Computed values

At the r2SCAN level, trigonal PtRu2 (space group P-3m1, no. 164) shows a D(E) averaged from about 0.2 eV below to about 0.2 eV above EF of 0.995 states/eV per atom, a mean carrier speed at the Fermi energy of 5.433 10⁵ m/s, an unscreened plasma energy averaged over polarisation directions of 8.168 eV, a bare in-plane plasma frequency ωp,ab of 8.996 eV, a ħω_p,c of 6.189 eV and a ρ × λ (directional average) of 4.719 10⁻¹⁶ Ω m². At the RPBE level, hexagonal IrRu3 (space group P-6m2, no. 187) shows a D(E) averaged from about 0.2 eV below to about 0.2 eV above EF of 0.821 states/eV per atom and a mean carrier speed at the Fermi energy of 5.704 10⁵ m/s. At the r2SCAN level, Ti2InGe (space group P63/mmc) shows a D(E) averaged from about 0.2 eV below to about 0.2 eV above EF of 0.594 states/eV per atom, a G_VRH of 48.37 GPa, an isotropic Young's modulus in the Voigt–Reuss–Hill (VRH) scheme of 123.5 GPa, an elastic stiffness coefficient c11 of 132.8 GPa, an elastic stiffness coefficient c12 of 59.15 GPa and an elastic stiffness coefficient c13 of 75.89 GPa. At the PBEsol level, hexagonal ordered Hf0.75Zr0.25N (space group P-6m2, no. 187) (remark: doubtful) shows a D(E) averaged from about 0.2 eV below to about 0.2 eV above EF of 0.275 states/eV per atom. At the r2SCAN level, tetragonal AlIr2W (space group P4/mmm, no. 123) shows a D(E) averaged from about 0.2 eV below to about 0.2 eV above EF of 0.211 states/eV per atom, a mean carrier speed at the Fermi energy of 8.842 10⁵ m/s, a G_VRH of 180.2 GPa, an isotropic Young's modulus in the Voigt–Reuss–Hill (VRH) scheme of 450.3 GPa, an elastic stiffness coefficient c11 of 602.4 GPa and an elastic stiffness coefficient c12 of 125.4 GPa. At the WC level, V3MoAl2N2 (space group P3m1) shows a D(E) averaged from about 0.2 eV below to about 0.2 eV above EF of 0.702 states/eV per atom. According to PBEsol, trigonal SiTaW (space group P3m1, no. 156) has a D(E) averaged from about 0.2 eV below to about 0.2 eV above EF of 0.592 states/eV per atom, a mean carrier speed at the Fermi energy of 4.896 10⁵ m/s, an unscreened plasma energy averaged over polarisation directions of 5.008 eV, a bare in-plane plasma frequency ωp,ab of 4.814 eV, a ħω_p,c of 5.373 eV and a ρ × λ (directional average) of 10.74 10⁻¹⁶ Ω m². At the r2SCAN level, CsCl-type CuPd (at 10 GPa) (remark: doubtful) shows a D(E) averaged from about 0.2 eV below to about 0.2 eV above EF of 0.563 states/eV per atom.